With PBEsol, we obtain for Gd-doped anatase TiO2 with 2 Gd substituting for Ti and 1 oxygen vacancy per 12 formula units (lowest arrangement found, stress-free, space group P1, the ideal anatase cell's axes a ≤ b, single domain at 0 K and fixed strain) (remark: the same calculation in r2SCAN+rVV10 missed its lab check; the anatase cell is partly reconstructed; the cell is polar, so this may be a frozen ferroelectric's response) a dielectric constant along b between fields of ±1 MV/cm of 33.7, a b-axis induced polarization at E = 1 MV/cm (stiffer bias polarity) of 2.85 μC/cm², an energy storage density at 1 MV/cm along b, in the stiffer direction of 1.41 J/cm³, a P(1 MV/cm) − P(0) along the softer sense of b of 2.95 μC/cm² and an energy storage density at 1 MV/cm along b, in the softer direction of 1.48 J/cm³. With LAK + Boltzmann transport, we obtain for pristine Si-terminated (100) surface of CsCl-type OsSi (primitive surface cell) (remark: the same calculation in r2SCAN missed its lab check on pure metals; may not be converged) a diffusivity of surface scattering, 1 - p (0 if perfectly specular) of 0.733, a surface-scattering contribution to the resistivity–thickness product per surface, thick-film limit of 19.05 μΩ cm nm, a surface diffuseness 1 − p of the unrelaxed structure (0 = fully specular) of 0.760 and a (ρ − ρ_bulk)·d per surface of a thick film in the fully diffuse limit of 26.00 μΩ cm nm. Calculations on NF3 on the (0001) face of β-Si3N4 with surface densities of 6.0 nm⁻² F and 6.0 nm⁻² NH (coverage 0.67 per nm², intact) with r2SCAN+rVV10 yield a closest nonbonded contact between adsorbate F and surface H of 2.44 Å and a largest adsorption-induced change in F-N bond length of -0.002 Å. Calculations on an N atom (in C6H16HfN2; bonded to 2 C and Hf; one of 2 alike) of the adsorbed product of the step O-H* + O-Hf(NEtMe)3* → (O)2Hf(NEtMe)2* + HNEtMe (earlier: Hf(NEtMe)4 binds at O-H and loses NEtMe as HNEtMe) on Si(100)-2×1 surface saturated with H–Si–Si–OH dimers, all oriented the same way within a row (coverage 0.85 per nm²) with r2SCAN ΔSCF on r2SCAN+rVV10 geometries (remark: not checked against measurements; the product may have lower forms) yield a N 1s core-electron binding energy (CEBE) relative to that of N with 2 C and one Hf as bonded neighbors in the free TEMAH molecule of -0.46 eV, a N 1s core-level shift in the initial-state approximation, referenced to N bonded to 2 C and one Hf in the free Hf(NEtMe)4 molecule of 0.51 eV and a final-state contribution to the N 1s core-level shift relative to N bonded to 2 C and Hf in gas-phase Hf(NEtMe)4 of -0.97 eV. With r2SCAN+rVV10, we obtain for tBuNH2 adsorbed on α-cristobalite SiO2(101) with 4.9 single silanols per nm² (coverage 0.61 per nm², intact) a d_min(H···N) for O-H···N hydrogen bonds donated by the surface of 1.53 Å and a largest adsorption-induced change in C-N bond length of 0.016 Å. Calculations on C bound to the Al vacancy in copper dialuminide (space group #140) (C next to 4 Al) with r²SCAN yield a Bader charge on C of -2.63 e and a Bader atomic volume of carbon of 18.5 Å3. Calculations on interstitial hydrogen (H_{i}) in IGZO (space group #10) (Ga and Zn ordered in rows, charge +1, atom: O with 1 H at 0.97 Å, 1 Ga at 1.94 Å and 2 Zn at 2.08 to 2.09 Å, 1.0 Å from the defect) with r2SCAN ΔSCF (remark: such values missed their lab check) yield an O 1s binding energy shift with respect to the corresponding site in the pristine bulk of 2.32 eV, an O 1s core-level binding energy shift relative to the average over O sites in the perfect crystal of 2.39 eV, an O 1s initial-state CLS vs. the equivalent site in defect-free bulk of 1.72 eV and a final-state contribution to the O 1s core-level shift relative to the same site in the perfect crystal of 0.60 eV. With r2SCAN + T-matrix and Boltzmann transport, we obtain for carbon on the nitrogen site (CN) in wurtzite aluminum nitride (neutral, 1 unpaired electron, 1e20 defects/cm³, averaged over directions) (remark: this method missed its lab check; leaves out scattering by the defect's spin or reorientation) a phonon thermal conductivity at 300 K with the defect's mass mismatch but unchanged force constants of 343 W m⁻¹ K⁻¹ and a lattice thermal conductivity at 300 K with defect scattering from force-constant changes only of 126 W m⁻¹ K⁻¹. With r2SCAN + Landauer transport, we obtain for H at the Σ7 (21-30)[0001] STGB in hcp Ru (interstitial, 1.64 solute atoms per nm²) (remark: this method missed its lab check on pure metals' clean boundaries) a solute-induced increase in specific grain boundary resistance of -0.002 fΩ m², a specific resistance (resistance × area) of 0.575 fΩ m², an average electron reflection coefficient of 45.7 % and a specific Landauer conductance (per unit area) of 0.7958 ×10¹⁵ S/m². With ωB97M-V/SMD//B3LYP-D4, we obtain for hydrolytic silicon–silicon bond rupture facilitated by ethane-1,2-diamine in a Si(SiH3)2(OH)-SiH3 cluster representing silicon in aqueous medium (3 further explicit waters, etchant at 1 mol/L, associative path) (remark: this method missed its lab check) a gas-phase electronic contribution to the activation free energy at 25 °C of 51.9 kJ/mol, an implicit-solvent correction to the activation free energy at 25 °C of -66.6 kJ/mol, a zero-point vibrational energy (ZPVE) contribution to the Gibbs energy of activation at 25 °C of 2.9 kJ/mol, a thermal enthalpy component of the free energy barrier at 25 °C of -1.4 kJ/mol and an entropic contribution (−TΔS‡) to the Gibbs free energy of activation at 25 °C of 57.8 kJ/mol. Calculations on interstitial Cr in 3C-SiC (space group F-43m) with DD-RSH-CAM (remark: a lower state may be missing; this method missed its lab check on levels) yield a full width at half maximum of the emission band at 300 K for electron capture at charge +2 of 0.43 eV. With LAK ΔSCF on r2SCAN geometries, we obtain for a hydroxyl's O at interstitial H (charge +1) in amorphous phase of In-Ga-Zn-O with 1:3:2 cation stoichiometry (remark: a learned potential made the glass; without the cell's charged background, about 0.2 eV higher per unit of positive charge) an O 1s core-level shift (CLS) averaged over 21 sites and referenced to the mean O binding energy in the defect-free film of 1.63 eV, an E_b(O 1s, lowest of 21 sites) − E_b(O 1s, defect-free film mean) of 0.98 eV, a XPS binding-energy shift of O 1s from the oxygen average in the defect-free film (highest value among 21 sites) of 2.43 eV, an O 1s core-level shift (CLS) from the mean O 1s binding energy of the defect-free film, averaged over the 4 sites with 1 In and 1 Ga nearest neighbours of 1.53 eV, an O 1s BE shift vs. the defect-free film's O mean (average of the 3 sites with 1 In, 1 Ga, and 1 Zn nearest neighbors) of 1.89 eV and an O 1s core-level shift (CLS) from the mean O 1s binding energy of the defect-free film, averaged over the 3 sites with 1 In and 2 Zn nearest neighbours of 1.39 eV. Calculations on a defect pair of a gallium vacancy and oxygen on the arsenic site (VGa–OAs) in cubic gallium arsenide (charge 0, spin 1, about Cs symmetry, nucleus: As with 3 Ga at 2.44 to 2.46 Å, with the most spin, mean of 2 alike) with r2SCAN on HSE06 geometries (remark: the isotropic part lacks core polarization; in a test radical the isotropic part was over 25% off the all-electron value) yield an isotropic part of the ⁷⁵As hyperfine interaction of 189 MHz and an axial hyperfine interaction parameter b for ⁷⁵As (where A∥ = a + 2b) of 59.5 MHz. With LDA, we obtain for perovskite SrSnO3 ((001) film at +2% biaxial strain, space group Pnma, pseudocubic axes a ≤ b) (remark: the same calculation in r2SCAN+rVV10 missed its lab check; r2SCAN+rVV10 missed a lab check of how strain shifts anatase's soft mode) a soft-mode wavenumber along a of 150 cm-1, a b-axis soft-mode frequency of 150 cm-1, a c-axis soft-mode frequency of 138 cm-1, a soft-mode fraction of the ionic dielectric tensor component ε_ion,aa of 0.14, a soft-mode share of the b-axis lattice permittivity of 0.14 and a proportion of the ionic dielectric response along c arising from the soft phonon of 0.39. Calculations on Si/Ti-terminated FeB-type TiSi(001) with a flat, clean surface (cut with its top layer 1.13 Å above the next (Si/Ti) layer, primitive surface cell) with r2SCAN + Boltzmann transport (remark: this method missed its lab check on pure metals) yield a diffusivity of surface scattering, 1 - p (0 if perfectly specular) of 0.235, a Δρ·d per surface, thick-film limit, averaged over current directions of 12.38 μΩ cm nm, a surface-scattering contribution to the resistivity–thickness product per surface, thick-film limit, current along [010] of 12.28 μΩ cm nm, a surface-scattering contribution to the resistivity–thickness product per surface, thick-film limit, current along [100] of 12.46 μΩ cm nm, a surface diffuseness 1 − p of the unrelaxed structure (0 = fully specular) of 0.227 and a (ρ − ρ_bulk)·d per surface of a thick film in the fully diffuse limit of 52.56 μΩ cm nm. With DD-RSH-CAM, we obtain for indium on the beryllium site (InBe) in wurtzite beryllium oxide a nearest-neighbour In–O distance, charge state +1 of 1.96 Å, a Δr(In) from the lattice site, q = +1 of 0.04 Å, a nearest-neighbour In–O distance, charge state 0 of 2.05 Å, a Δr(In) from the lattice site, q = 0 of 0.03 Å, a nearest-neighbour In–O distance, charge state -1 of 2.12 Å and a Δr(In) from the lattice site, q = -1 of 0.10 Å. With binary-encounter-Bethe (BEB) theory on Hartree-Fock orbitals with an ωB97M-V threshold, we obtain for gaseous Co(NH2)2 (name: diamidocobalt) (remark: not checked against measurements; its ionization threshold is unsure; Hartree-Fock's electronic state may differ from DFT's) a total electron ionization (EI) cross-section maximum of 8.42 Å² and a position of the maximum in the electron ionisation cross-section of 84 eV. Calculations on interstitial nitrogen (N_{i}) in triniobium aluminide (space group #223) with r2SCAN + defect scattering theory (remark: not checked against measurements; the lattice has imaginary phonons in one or more functionals; may not be converged with the cell's size; may depend on the cell's size) yield a dρ_0/dc (c → 0) of 55.5 μΩ cm per at.%. With r2SCAN+rVV10, we obtain for the reaction hexyne → C6H10* (in which its C bonds to the surface's O; hexyne = 3-hexyne) on hydroxylated monoclinic ZrO2(-111), with 4.5 bridging OH per nm² (1.33 nm² cell) a d_TS(C–O) of the bond formed in the reaction of 1.97 Å and a lower limit on the imaginary-mode wavenumber at the TS of 294 cm-1. Calculations on a C atom (bonded to 3 H and C; C-C 1.55 Å; one of 3 alike) of intact adsorbed W(NtBu)2(NMe2)2 on bare α-Al2O3 (0001) substrate (coverage 0.73 per nm²) with r2SCAN+rVV10 yield an interatomic distance between bonded C and H atoms of 1.09 Å and a perpendicular height above the outermost heavy atom of the adsorbate-free substrate of 5.8 Å. With r2SCAN+rVV10 + harmonic transition-state theory on rescaled rev-vdW-DF2 geometries and vibrations, we obtain for inward diffusive transport of H at the mixed Ni–Si termination of NiSi(111) (axes b < a < c, 1.3 H atoms/nm², from its most stable site up to 2.15 Å deep to that 2.15 to 4.3 Å deep, no tunneling) (remark: not checked against measurements) a log₁₀(k/s⁻¹) at 200 °C of 9.1, a log₁₀(k/s⁻¹) at 300 °C of 9.8 and a log₁₀(k/s⁻¹) at 400 °C of 10.3. Calculations on a Zn atom (bonded to 4 O; 2.81 Å from the defect) at interstitial H (charge +1; as a hydroxyl; nearest metals Zn at 2.4 Å, Zn at 2.4 Å, Zn at 2.6 Å, Zn at 2.8 Å and Zn at 2.8 Å) in amorphous Ga-Zn oxide (Ga:Zn = 1:5) with r²SCAN (remark: such values missed their lab check; a learned potential made the glass; includes a lasting rearrangement of the glass) yield a nuclear quadrupole coupling constant C_Q of ⁶⁷Zn of -22.4 MHz and an asymmetry η_Q of the quadrupole coupling tensor of 0.27. Calculations on SiO/δ-Ni2Si(100) (Ni-terminated, axes b < a < c) with rev-vdW-DF2 (remark: this method missed its lab check on binding energies) yield a Gibbs free energy change on adsorption (harmonic) at 200 °C and 10 Pa of -1.24 eV, a Gibbs free energy change on adsorption (harmonic) at 300 °C and 10 Pa of -0.99 eV and a Gibbs free energy change on adsorption (harmonic) at 400 °C and 10 Pa of -0.75 eV. With r2SCAN+rVV10 with PBEsol's Born charges and ε∞, we obtain for scandium-doped TiO2 anatase with interstitial hydrogen (2 Sc in place of Ti and 2 H_int in 8 formula units) (lowest arrangement found, stress-free, space group P-1, the ideal anatase cell's axes a ≤ b, single domain at 0 K and fixed strain) (remark: this method missed its lab check) an avg. static dielectric constant κ of 36.7, a static κ along the a axis of 45.5, a static permittivity ε_b of 46.3 and a static permittivity ε_c of 18.3.